Computed values

A C atom (in C2H7Si; bonded to 3 H and Si; one of 2 alike) of the adsorbed product of the step O-SiMe2(NMe2)* → O-SiHMe2* + MeN=CH2 (earlier: SiMe2(NMe2)2 binds at O-H and loses NMe2 as HNMe2) on OH-terminated α-cristobalite SiO$_{2}$(101) bearing 4.9 single Si–OH groups per square nanometer (θ = 0.61 nm⁻²) was studied in r2SCAN ΔSCF on r2SCAN+rVV10 geometries (remark: not checked against measurements; the product may have lower forms), where its core-level C 1s binding-energy shift (relative to C bonded to 3 H and Si in gaseous SiMe2(NMe2)2) equals 0.30 eV, its initial-state part of the C 1s shift (relative to C bonded to 3 H and Si in gaseous SiMe2(NMe2)2) equals 0.69 eV and its final-state (screening) part of the C 1s shift (relative to C bonded to 3 H and Si in gaseous SiMe2(NMe2)2) equals -0.39 eV.